Simulation summary

crystal, symmetry, functional, nearest neighbours (V–O) [Å], nearest neighbours (Ti–O) [Å]
TiVO4, P2_1/c, r2SCAN+U, 1.89, 1.94